First-principles data

bare TiN(100), surface Ti atom (bonded to 5 N, and to O of the adsorbate; level with the adsorbate-free surface's top heavy atom; one of 2 alike) beside intact adsorbed CO2, coverage 0.86 per nm²; r2SCAN+rVV10; shortest bond length Ti-N 2.00 Å; longest bond length Ti-N 2.23 Å; bond length Ti-O (to the adsorbate) 2.21 Å